First-principles data

a single Se atom on freestanding graphene with a pore formed by removing one C₆ ring and replacing the 6 edge atoms with O (position: landing site) was studied in r²SCAN+rVV10, where its guest–midplane distance equals 2.11 Å, its partial charge on Se (Bader) equals -0.05 e, its μ_Se (PAW sphere) equals 0.00 μB, its minimum Se(guest)–C(sheet) distance equals 2.05 Å, its maximum displacement magnitude u$_{max}$ among sheet atoms equals 0.32 Å and its total magnetic moment μ$_{tot}$ (spin contribution) equals 0.00 μB.
Within r²SCAN+rVV10, one N atom on free-standing graphene with a trivacancy (position: landing site) (remark: bonds of the sheet break open) is found to have a guest–midplane distance of 0.00 Å, a partial charge on N (Bader) of -1.28 e, a μ_N (PAW sphere) of 0.12 μB, a minimum N(guest)–C(sheet) distance of 1.33 Å, a maximum displacement magnitude u$_{max}$ among sheet atoms of 0.28 Å and a total magnetic moment μ$_{tot}$ (spin contribution) of 1 μB.
one N atom on free-standing monolayer h-BN with a single B vacancy whose 3 rim atoms are replaced by O (at its deepest site) was studied in r²SCAN+rVV10 (remark: bonds of the sheet break open; a lower state that displaces an atom of the sheet isn't counted), where its guest–midplane distance equals 1.33 Å, its partial charge on N (Bader) equals -0.76 e, its μ_N (PAW sphere) equals 0.66 μB, its shortest distance from the guest N to the sheet's N equals 1.42 Å, its minimum N(guest)–B(sheet) distance equals 1.46 Å and its maximum displacement magnitude u$_{max}$ among sheet atoms equals 1.12 Å.
one S atom on free-standing monolayer h-BN with a four-atom hole (one N and its three neighbours) whose 6 rim atoms are replaced by O (at the transition state for passing through) was studied in r²SCAN+rVV10 (remark: a lower path may be missing), where its guest–midplane distance equals 0.01 Å, its partial charge on S (Bader) equals -0.07 e, its μ_S (PAW sphere) equals 1.15 μB, its minimum S(guest)–O(sheet) distance equals 2.61 Å, its minimum S(guest)–B(sheet) distance equals 2.96 Å and its maximum displacement magnitude u$_{max}$ among sheet atoms equals 0.39 Å.
free-standing h-BN monolayer with one B vacancy and one Ta adatom, at 4% biaxial tensile strain (at the saddle point for penetration through the sheet) was studied in r²SCAN+rVV10, where its distance of the atom from the monolayer mid-plane equals 0.01 Å, its atoms-in-molecules (AIM) charge on Ta equals 1.61 e, its Hirshfeld magnetic moment of Ta equals 0.00 μB, its net spin magnetization equals 0.0 μB, its nearest-neighbor Ta–N distance equals 1.88 Å and its ΔE$_{def}$(sheet) equals 0.74 eV.
one Sr atom on free-standing pristine monolayer GaSe (where it lands) was studied in r²SCAN+rVV10 (remark: this method missed its lab check), where its distance of the atom from the monolayer mid-plane equals 4.27 Å.
Within r²SCAN+rVV10, Pb (single atom) / free-standing pristine 1L InSe (at the saddle point for penetration through the sheet) is found to have a distance of the atom from the monolayer mid-plane of 1.14 Å.
Within r²SCAN+rVV10, a single Li adatom on free-standing pristine monolayer 1H-MoS$_{2}$ under 6% biaxial tensile strain (where the atom settles on the sheet) (remark: this method missed its lab check) is found to have a distance of the atom from the monolayer mid-plane of 2.94 Å.
Zr adatom on a free-standing 1H-MoTe$_{2}$ monolayer with a V_Te2 column vacancy (top and bottom Te of the same column missing) (where the atom settles on the sheet) was studied in r²SCAN+rVV10 (remark: this method missed its lab check), where its distance of the atom from the monolayer mid-plane equals 1.97 Å.
Within r²SCAN+rVV10, one Si atom on free-standing graphene with a single C vacancy whose 3 rim atoms are replaced by N (position: landing site) is found to have a guest–midplane distance of 1.15 Å, a partial charge on Si (Bader) of 1.67 e, a μ_Si (PAW sphere) of 0.00 μB, a minimum Si(guest)–N(sheet) distance of 1.83 Å, a maximum displacement magnitude u$_{max}$ among sheet atoms of 0.47 Å and a total magnetic moment μ$_{tot}$ (spin contribution) of 0.00 μB.